When the loss of one H atom from adsorbed CH3C(C)CHC(CH)CH3 to the Ru(10-15) surface, leaving CH3C(CH)CHC(C)CH2* and H* is calculated with optB88-vdW//rev-vdW-DF2 (remark: not checked against measurements), the energy of reaction with all species adsorbed separately is -0.48 eV.
We ran RPBE//rev-vdW-DF2 on CCCC* + C2* formation from open-chain C6* on NiSi2(111) with Si termination (chain-C6: a chain of bare carbon atoms) (remark: not checked against measurements; the surface itself rearranges) and found that its energy of reaction with all species adsorbed separately is 1.01 eV.
When the reaction Al(N(CH3)2)2(dmap)* → Al(N(CH3)2)(dmap)* + N(CH3)2* on Al/Ni-terminated NiAl(110) (dmap: 1-dimethylamino-2-propoxide) is calculated with optB88-vdW//rev-vdW-DF2 (remark: this method puts whole depositions too far uphill), the energy of reaction with all species adsorbed separately is 0.20 eV.
We ran RPBE//rev-vdW-DF2 on the reaction W((CH3)3CN)2(N(CH3)2)2* → W(CH3C(CH2)(CH3)N)((CH3)3CN)(N(CH3)2)2* + H* on Si-terminated tetragonal WSi2(112) (remark: this method puts whole depositions too far uphill) and found that its energy of reaction with all species adsorbed separately is -0.14 eV.
When the reaction O-H* + SiH2(NEt2)2 → O-SiH(NEt2)2* + H2 (SiH2(NEt2)2 = bis(diethylamino)silane) on methylated amorphous SiO2 with 2.8 × 10¹⁴ Si-CH3/cm² and 1.4 × 10¹⁴ OH/cm² (SiOCH model) (surface cell area 1.45 nm²) is calculated with optB88-vdW//r²SCAN+rVV10 (remark: not checked against measurements; one patch of a glass that a learned potential made; the slab may have a lower form), the ΔEr for forming the adsorbed products from the non-interacting reactants is -2.17 eV, the ΔE_rxn (separated reactants → separated products) is -2.07 eV and the gaseous product desorption energy is 0.10 eV.
We ran r²SCAN+rVV10 on the reaction HfCpCl3 → C5H4Cl3Hf* + H* (by C-H scission, with the H going to the surface's N; HfCpCl3 = trichloro(cyclopentadienyl)hafnium) on bare TiN(100) (1.16 nm² cell) (remark: not checked against measurements) and found that its ΔEr for forming the adsorbed products from the non-interacting reactants is -1.69 eV.
We ran r²SCAN+rVV10 on the reaction BuPO3H2 → O2P(OH)Bu* + H* (by O-H scission; BuPO3H2 = butylphosphonic acid) on amorphous HfO2 with 6.7 OH per nm² (1.19 nm² cell) (remark: not checked against measurements; one patch of a glass that a learned potential made) and found that its ΔEr for forming the adsorbed products from the non-interacting reactants is -2.30 eV.
When the reaction N-H* + HfCp2Cl2 → N-Hf(C5H5)2Cl* + HCl (HfCp2Cl2 = dichlorobis(cyclopentadienyl)hafnium) on a-Si3N4 slab terminated by NH2 (4.3 nm⁻²) and NH (4.3 nm⁻²) (surface cell area 1.16 nm²) is calculated with ωB97M-V//r²SCAN+rVV10 (remark: not checked against measurements; its edge-sharing tetrahedra may be unusually reactive; one patch of a glass that a learned potential made; the adsorbed by-product has given its proton to another atom; the slab has a lower form), the ΔEr for forming the adsorbed products from the non-interacting reactants is -0.80 eV and the gaseous product desorption energy is 1.23 eV.
We ran rev-vdW-DF2 on the reaction HI* + Cl* → HCl* + I* on Co(0001) (remark: not checked against measurements) and found that its energy of reaction with all species adsorbed separately is -0.24 eV.
We ran RPBE//rev-vdW-DF2 on SiH2Cl2* dissociation to SiHCl2* + H* on the NiSi(111) surface exposing both Ni and Si (remark: not checked against measurements) and found that its energy of reaction with all species adsorbed separately is -1.21 eV.
When the reaction MoH2(EtCp)2* → MoH2(cyclo[C(CH2CH2)CHCHCHCH])(EtCp)* + H* on Mo(110) is calculated with rev-vdW-DF2 (remark: this method puts whole depositions too far uphill), the energy of reaction with all species adsorbed separately is -0.48 eV.
When the reaction O-H* + SiMe(NMe2)3 → O-SiMe(NMe2)2* + HNMe2 (SiMe(NMe2)3 = tris(dimethylamino)(methyl)silane) on amorphous Al2O3 surface bearing 7.2 OH groups per nm² (surface cell area 1.11 nm²) is calculated with r²SCAN+rVV10 (remark: not checked against measurements; one patch of a glass that a learned potential made; the gaseous product is hardly bound there; the slab has a lower form), the ΔEr for forming the adsorbed products from the non-interacting reactants is -0.53 eV.
When CH3OH* → CH3O* + H* on Rh(111) precovered with 3.0 CH2CHCH2/nm² (supercell area of 1.01 nm²) is calculated with rev-vdW-DF2 (remark: not checked against measurements), the energy of reaction with all species adsorbed separately is -0.17 eV.
When hydrogen abstraction from H2O* by acac*, yielding OH* and Hacac*, on Ir(211) (Hacac: acetylacetone (enol), acac: acetylacetonate) is calculated with optB88-vdW//rev-vdW-DF2 (remark: not checked against measurements), the energy of reaction with all species adsorbed separately is -0.14 eV.
When the *Al(N(CH3)2)2 + *TiI4 → *Al(N(CH3)2)2I + *TiI3 step over the Al-terminated γ-TiAl (110) facet is calculated with rev-vdW-DF2 (remark: this method puts whole depositions too far uphill; an adsorbed state has a lower form, perhaps behind a barrier), the energy of reaction with all species adsorbed separately is -1.62 eV.
When the reaction Al(acac)Cl* → Al(acac)* + Cl* on Al/Ir-terminated IrAl(110) (acac: acetylacetonate) is calculated with r²SCAN+rVV10//rev-vdW-DF2 (remark: this method puts whole depositions too far uphill), the energy of reaction with all species adsorbed separately is 0.57 eV.
We ran rev-vdW-DF2 on r²SCAN+rVV10 geometries on the reaction Si-C + HF → Si-F + H-C of one molecule with one Si-C bond in amorphous SiOCN with 11% H (modelled as Si40O40N18C10H14) (lowest found in a search over such bonds) (remark: the same calculation in r2SCAN+rVV10 missed its lab check on reaction energies; the glass is a bond-switching model) and found that its energy change on reaction, starting from the free gas and the gas-free glass (negative when favoured) is -2.94 eV.
When the reaction MoO2Cl2 → MoCl* + O* + O* + Cl* (in which further bonds part too) on clean tungsten (110) surface (surface cell area 1.13 nm²) is calculated with rev-vdW-DF2//r²SCAN+rVV10 (remark: not checked against measurements; other bonds change too), the energy change from isolated reactants to adsorbed products, surface annealed is -5.58 eV.
When the reaction [C6H6N]* + Hf(NMe2)4 → NMe2* + [C6H6N]Hf(NMe2)3* (Hf(NMe2)4 = tetrakis(dimethylamido)hafnium) at a full inhibitor layer of aniline (bound by aniline + OH* → C6H6N* + H2O; 2.3 per nm²) on hydroxylated m-ZrO2(-111), bridging OH coverage 4.5 nm⁻² (surface cell area 1.33 nm²) is calculated with optB88-vdW//r²SCAN+rVV10 (remark: not checked against measurements; in the adsorbed product the ligand only bridges to the surface), the ΔEr for forming the adsorbed products from the non-interacting reactants is -0.86 eV.
When the reaction Si-C + NH3 → Si-NH2 + H-C of one molecule with one Si-C bond in organosilicate glass (SiCOH) with CH2 as a quarter of its bridges (modelled as Si32C16O48H32) (at one 1.86 Å bond picked for a low transition state, with the attacked Si bonded to 2 O and 2 C, and the leaving C to 2 H and 2 Si at angles of 105°, 106° and 126° to the bond) is calculated with rev-vdW-DF2 on r²SCAN+rVV10 geometries (remark: the same calculation in r2SCAN+rVV10 missed its lab check on reaction energies; the glass is a bond-switching model), the energy change on reaction, starting from the free gas and the gas-free glass (negative when favoured) is -0.33 eV.
When the decomposition IrH(PF3)* → Ir(PF3)* + H* over Si-terminated IrSi(011), indexed with b < a < c is calculated with optB88-vdW//rev-vdW-DF2 (remark: this method puts whole depositions too far uphill), the energy of reaction with all species adsorbed separately is 0.38 eV.
When the reaction Ge-H* + SiH3Cl → Ge-Cl* + SiH4 on H/Ge(100)-(2×1) at one H per dimer atom (surface cell area 1.28 nm²) is calculated with r²SCAN+rVV10 (remark: not checked against measurements), the ΔEr for forming the adsorbed products from the non-interacting reactants is -0.08 eV, the ΔE_rxn (separated reactants → separated products) is 0.08 eV and the gaseous product desorption energy is 0.17 eV.
We ran r²SCAN+rVV10 on the reaction GaCl2* → GaCl* + Cl* (decomposition of an adsorbed fragment; the group's Cl moves to a surface Si atom that is three or more bonds from its site, and its Ga atom bonds to a surface Si atom that is two bonds from its site) at the two atoms of one dimer (Si-GaCl2 and Si-Cl) on otherwise clean Si(001)-2×1 (2.36 nm² cell) (remark: not checked against measurements; a state with two lone dangling bonds may have a lower, spin-polarized form; the reference surface isn't in its lowest form) and found that its reaction energy (ΔE_rxn) is -0.83 eV.
When the reaction Ti(CH3)* → Ti* + CH3* on Si-terminated C49-TiSi2(021) (axes a < c < b) is calculated with rev-vdW-DF2 (remark: this method puts whole depositions too far uphill), the energy of reaction with all species adsorbed separately is -0.34 eV.